Computed values

compound	space group	method	result
BaGa2SiSe6	P1, triclinic	r2SCAN+rVV10	elastic modulus c44 21.0 GPa; elastic modulus c55 9.1 GPa; elastic modulus c66 18.5 GPa; elastic modulus c14 5.3 GPa; elastic modulus c15 -0.9 GPa; elastic modulus c16 4.7 GPa
KNb3O8	Cmcm	r2SCAN	elastic modulus c44 8.7 GPa; elastic modulus c55 43.7 GPa; elastic modulus c66 16.8 GPa
Dy2GeO5	C2/c, monoclinic	r2SCAN	elastic modulus c44 48.9 GPa; elastic modulus c55 72.5 GPa; elastic modulus c66 44.7 GPa; elastic modulus c15 -11.7 GPa; elastic modulus c25 -3.7 GPa; elastic modulus c35 22.0 GPa
CrN	P-6m2	r2SCAN	elastic modulus c11 473 GPa; elastic modulus c12 74.4 GPa; elastic modulus c13 59.8 GPa; elastic modulus c33 768 GPa; elastic modulus c44 146 GPa
Na2ZnGe2S6	Cc	r2SCAN	elastic modulus c44 19.1 GPa; elastic modulus c55 9.2 GPa; elastic modulus c66 17.5 GPa; elastic modulus c15 4.8 GPa; elastic modulus c25 6.7 GPa; elastic modulus c35 4.1 GPa
C18H26Lu2N2O20	P-1, triclinic	r2SCAN+rVV10	elastic modulus c45 -5.1 GPa; elastic modulus c46 3.0 GPa; elastic modulus c56 -3.3 GPa
ZnMnAs2O7	P21/c, monoclinic	r2SCAN+U	elastic modulus c11 209 GPa; elastic modulus c12 106 GPa; elastic modulus c13 91.6 GPa; elastic modulus c22 161 GPa; elastic modulus c23 85.0 GPa; elastic modulus c33 158 GPa
Ir7Zn	Fm-3m	r2SCAN	elastic modulus c11 511 GPa; elastic modulus c12 253 GPa; elastic modulus c44 222 GPa
Eu2Mo3O12	C2/c	r2SCAN	elastic modulus c46 -0.4 GPa
Ir2VTe6	C2/m, monoclinic	r2SCAN	elastic modulus c11 176 GPa; elastic modulus c12 44.1 GPa; elastic modulus c13 49.3 GPa; elastic modulus c22 151 GPa; elastic modulus c23 39.9 GPa; elastic modulus c33 92.3 GPa
C16H18O6	P-1, triclinic	r2SCAN+rVV10	elastic modulus c45 -3.0 GPa; elastic modulus c46 -1.3 GPa; elastic modulus c56 2.3 GPa
InSnTe2	R-3m, rhombohedral	r2SCAN+rVV10	elastic modulus c11 67.6 GPa; elastic modulus c12 35.5 GPa; elastic modulus c13 39.4 GPa; elastic modulus c33 64.2 GPa; elastic modulus c44 25.3 GPa; elastic modulus c14 9.1 GPa